PbI₂ [P6₃mc, hexagonal], neutral point defect v_I (site 3 of 4), 36-atom cell | PBE+D3(BJ) (remark: doubtful: the moment doesn't fit the electron count, so bands are partly filled on this k-mesh) | total magnetic moment per cell 0.571 Bohr magnetons | largest atomic spin magnetic moment 0.059 Bohr magnetons
Ga4Al2N3P3 [P3m1], neutral P-on-Ga antisite (site 2 of 4), 36-atom cell | PBE+D3 (remark: doubtful) | total magnetic moment per cell 0.125 Bohr magnetons | largest atomic spin magnetic moment 0.021 Bohr magnetons
GaIn₆P₇ [R3m, rhombohedral], neutral point defect v_P (site 2 of 7), 42-atom cell | r2SCANh (remark: doubtful) | total magnetic moment per cell 1 Bohr magnetons
K₂PdCl₄ [P4/mmm, tetragonal], neutral point defect v_Pd, 28-atom cell | WC | total magnetic moment per cell 2 Bohr magnetons | largest atomic spin magnetic moment 0.292 Bohr magnetons
Sn₃GeSi₂N₈ [Pm, monoclinic], neutral point defect v_Si (site 2 of 2), 28-atom cell | r²SCAN (remark: doubtful) | total magnetic moment per cell 4 Bohr magnetons | largest atomic spin magnetic moment 0.689 Bohr magnetons
InGaP2 [P3m1], neutral P vacancy (next to 3 Ga and 1 In), 36-atom cell | PBE+D3 (remark: doubtful) | total magnetic moment per cell 0.186 Bohr magnetons | largest atomic spin magnetic moment 0.027 Bohr magnetons
ordered Mg₀.₅Zn₀.₅O [R-3m, rhombohedral], neutral point defect v_Mg, 64-atom cell | r²SCAN (remark: doubtful) | total magnetic moment per cell 2 Bohr magnetons
elpasolite Cs₂NaYF₆, point defect Zr_Y, 1 in 4 | PBE | total magnetic moment per cell 1 Bohr magnetons | largest atomic spin magnetic moment 0.792 Bohr magnetons
Ta₂O₅ [Cmmm, orthorhombic], neutral point defect v_Ta, 28-atom cell | optB86b-vdW (remark: doubtful: the moment doesn't fit the electron count, so bands are partly filled on this k-mesh) | total magnetic moment per cell 1.731 Bohr magnetons | largest atomic spin magnetic moment 0.802 Bohr magnetons
cubic Cs₂AgInCl₆, point defect Ge_In, 1 in 4 | PBEsol (remark: doubtful) | total magnetic moment per cell 0.495 Bohr magnetons | largest atomic spin magnetic moment 0.100 Bohr magnetons
ilmenite-type NiTiO₃, point defect Fe_Ni, 12.5% Fe | PBEsol (remark: not the ground state) | total magnetic moment per cell 18 Bohr magnetons | largest atomic spin magnetic moment 3.525 Bohr magnetons
half-Heusler TiPtGe [F-43m], neutral Ge-on-Pt antisite, 24-atom cell | rVV10 (remark: doubtful: the moment doesn't fit the electron count, so bands are partly filled on this k-mesh) | total magnetic moment per cell 3.548 Bohr magnetons | largest atomic spin magnetic moment 0.590 Bohr magnetons
In5AlN6 [P3m1], neutral In vacancy (site 1 of 5), 36-atom cell | PBEsol | total magnetic moment per cell 2.96 Bohr magnetons | largest atomic spin magnetic moment 0.569 Bohr magnetons
LuScTa₂O₈ [C2, monoclinic], neutral point defect v_Ta (site 2 of 2), 24-atom cell | PBE | total magnetic moment per cell 5 Bohr magnetons | largest atomic spin magnetic moment 0.982 Bohr magnetons
cubic spinel CdIn₂O₄, neutral point defect v_Cd, 28-atom cell | PBE | total magnetic moment per cell 2 Bohr magnetons | largest atomic spin magnetic moment 0.436 Bohr magnetons
aktashite (Cu₆Hg₃As₄S₁₂), neutral point defect As_S (site 4 of 4), 25-atom cell | r²SCAN (remark: doubtful: the moment doesn't fit the electron count, so bands are partly filled on this k-mesh) | total magnetic moment per cell 0.654 Bohr magnetons | largest atomic spin magnetic moment 0.097 Bohr magnetons
Cd₄Zn₂S₃Se₃ [P3m1, trigonal], neutral point defect v_Cd (site 3 of 4), 36-atom cell | PBEsol (remark: doubtful) | total magnetic moment per cell 0.383 Bohr magnetons | largest atomic spin magnetic moment 0.069 Bohr magnetons
3C-SiC [F-43m, cubic], point defect B_C, 1 in 27 | WC (remark: doubtful: the moment doesn't fit the electron count, so bands are partly filled on this k-mesh) | total magnetic moment per cell 0.778 Bohr magnetons | largest atomic spin magnetic moment 0.111 Bohr magnetons
ordered AlSe₀.₇₅S₀.₂₅ [P3m1, trigonal], point defect Ge_Al (site 4 of 4), 1 in 16 | PBE+D3(BJ) (remark: doubtful) | total magnetic moment per cell 0.107 Bohr magnetons | largest atomic spin magnetic moment 0.004 Bohr magnetons
Al2PAs [P-4m2], neutral P vacancy (site 1 of 2), 24-atom cell | PBE+D3 (remark: doubtful) | total magnetic moment per cell 0.334 Bohr magnetons | largest atomic spin magnetic moment 0.029 Bohr magnetons
Hf₂TiVO₈ [Pm, monoclinic], point defect In_Hf (site 2 of 2), 1 in 4 | TPSS | total magnetic moment per cell 1 Bohr magnetons | largest atomic spin magnetic moment 0.803 Bohr magnetons
YScB₂O₆ [R-3, rhombohedral], neutral point defect v_Y, 40-atom cell | r2SCAN+rVV10 | total magnetic moment per cell 3 Bohr magnetons | largest atomic spin magnetic moment 0.303 Bohr magnetons
rhombohedral B₄C, point defect Ga_C (2-fold site), 1 in 12 | mBJ (remark: doubtful) | total magnetic moment per cell 0.481 Bohr magnetons | largest atomic spin magnetic moment 0.082 Bohr magnetons
4H-ZnS, point defect In_Zn (site 1 of 2), 1 in 16 | HSE06 (remark: doubtful) | total magnetic moment per cell 0.498 Bohr magnetons | largest atomic spin magnetic moment 0.163 Bohr magnetons